According to r²SCAN, InTiSbO6 (P-31c, trigonal) has a principal EFG component V_zz at the O site of 7.36 ×10²¹ V/m², a η of the EFG at O of 0.99, an unsigned quadrupole coupling constant (QCC) of O of 4.56 MHz and a highest ν_NQR(O) of 1.21 MHz.
According to r2SCAN+rVV10, NaSrAs (Pnma, orthorhombic) has a principal EFG component V_zz at the Na site of 0.47 ×10²¹ V/m², a η of the EFG at Na of 0.95, an unsigned quadrupole coupling constant (QCC) of Na of 1.19 MHz, a highest ν_NQR(Na) of 0.677 MHz, a principal EFG component V_zz at the Sr site of 4.67 ×10²¹ V/m² and a η of the EFG at Sr of 0.05.
According to r²SCAN, Ti3MoPd (Cmcm, orthorhombic) has a principal EFG component V_zz at the Mo site of -2.01 ×10²¹ V/m², a η of the EFG at Mo of 0.45, an unsigned quadrupole coupling constant (QCC) of Mo of 1.07 MHz, a highest ν_NQR(Mo) of 0.310 MHz, a principal EFG component V_zz at the Pd site of 2.75 ×10²¹ V/m² and a η of the EFG at Pd of 0.22.
At the r²SCAN level, Cr2Pt9Au (P4/mmm) shows a principal EFG component V_zz at the Cr site of 0.62 ×10²¹ V/m², a η of the EFG at Cr of 0.00, an unsigned quadrupole coupling constant (QCC) of Cr of 2.24 MHz and a highest ν_NQR(Cr) of 1.12 MHz.
According to r²SCAN, Ru2SiB2 (I4/mmm, tetragonal) has a principal EFG component V_zz at the Ru site of -2.97 ×10²¹ V/m², a η of the EFG at Ru of 0.00, an unsigned quadrupole coupling constant (QCC) of Ru of 33.0 MHz, a highest ν_NQR(Ru) of 9.91 MHz, a principal EFG component V_zz at the Si site of -1.79 ×10²¹ V/m² and a η of the EFG at Si of 0.00.
According to r²SCAN, Ti3W2MoB4 (Amm2, orthorhombic) has a principal EFG component V_zz at the W site of -5.93 ×10²¹ V/m², a η of the EFG at W of 0.94, a principal EFG component V_zz at the Mo site of 2.30 ×10²¹ V/m², a η of the EFG at Mo of 0.53, an unsigned quadrupole coupling constant (QCC) of Mo of 1.23 MHz and a highest ν_NQR(Mo) of 0.351 MHz.
According to r²SCAN, La2NiPt3Si4 (P-4m2, tetragonal) has a principal EFG component V_zz at the La site of 5.06 ×10²¹ V/m², a η of the EFG at La of 0.33, an unsigned quadrupole coupling constant (QCC) of La of 25.2 MHz, a highest ν_NQR(La) of 5.34 MHz, a principal EFG component V_zz at the Ni site of 0.08 ×10²¹ V/m² and a η of the EFG at Ni of 0.00.
According to r²SCAN, LaGa4 (I4/mmm) has a principal EFG component V_zz at the La site of 2.01 ×10²¹ V/m², a η of the EFG at La of 0.00, an unsigned quadrupole coupling constant (QCC) of La of 10.0 MHz and a highest ν_NQR(La) of 2.15 MHz.
According to r2SCAN+U, K2CuPt2O6 (C2/m, monoclinic) has a principal EFG component V_zz at the K site of -4.71 ×10²¹ V/m², a η of the EFG at K of 0.11, an unsigned quadrupole coupling constant (QCC) of K of 6.87 MHz, a highest ν_NQR(K) of 3.44 MHz, a principal EFG component V_zz at the Cu site of 23.3 ×10²¹ V/m² and a η of the EFG at Cu of 0.20.
According to r²SCAN, SrCu2AlSi (Imm2) has a principal EFG component V_zz at the Sr site of 3.12 ×10²¹ V/m², a η of the EFG at Sr of 0.73, an unsigned quadrupole coupling constant (QCC) of Sr of 23.0 MHz, a highest ν_NQR(Sr) of 3.66 MHz, a principal EFG component V_zz at the Al site of -1.09 ×10²¹ V/m² and a η of the EFG at Al of 0.41.
At the r²SCAN level, BaMgHF3 (Cmcm, orthorhombic) shows a principal EFG component V_zz at the Ba site of 8.62 ×10²¹ V/m², a η of the EFG at Ba of 0.46, an unsigned quadrupole coupling constant (QCC) of Ba of 49.2 MHz, a highest ν_NQR(Ba) of 25.4 MHz, a principal EFG component V_zz at the Mg site of 1.58 ×10²¹ V/m² and a η of the EFG at Mg of 0.15.
At the r²SCAN level, Zr3Zn2In (P4/mmm) shows a principal EFG component V_zz at the Zn site of -2.35 ×10²¹ V/m², a η of the EFG at Zn of 0.00, an unsigned quadrupole coupling constant (QCC) of Zn of 6.92 MHz, a highest ν_NQR(Zn) of 2.08 MHz, a principal EFG component V_zz at the In site of -11.0 ×10²¹ V/m² and a η of the EFG at In of 0.00.
At the r²SCAN level, NiPtAl2 (P4/mmm, tetragonal) shows a principal EFG component V_zz at the Ni site of 1.03 ×10²¹ V/m², a η of the EFG at Ni of 0.00, an unsigned quadrupole coupling constant (QCC) of Ni of 4.02 MHz, a highest ν_NQR(Ni) of 2.01 MHz, a principal EFG component V_zz at the Al site of 0.45 ×10²¹ V/m² and a η of the EFG at Al of 0.86.
According to r²SCAN, AgZrF6 (P-1, triclinic) has a principal EFG component V_zz at the Ag site of -25.5 ×10²¹ V/m², a η of the EFG at Ag of 0.08, a principal EFG component V_zz at the Zr site of -10.0 ×10²¹ V/m², a η of the EFG at Zr of 0.10, an unsigned quadrupole coupling constant (QCC) of Zr of 42.7 MHz and a highest ν_NQR(Zr) of 12.8 MHz.
According to r²SCAN, MoFe4Pt (F-43m) has a principal EFG component V_zz at the Mo site of 0.00 ×10²¹ V/m², a principal EFG component V_zz at the Fe site of -7.22 ×10²¹ V/m², a η of the EFG at Fe of 0.00 and a principal EFG component V_zz at the Pt site of 0.00 ×10²¹ V/m².
At the r2SCAN+rVV10 level, TlNdS2 (R-3m, rhombohedral) shows a principal EFG component V_zz at the Tl site of -5.99 ×10²¹ V/m², a η of the EFG at Tl of 0.00, a principal EFG component V_zz at the S site of 0.99 ×10²¹ V/m², a η of the EFG at S of 0.00, an unsigned quadrupole coupling constant (QCC) of S of 1.66 MHz and a highest ν_NQR(S) of 0.830 MHz.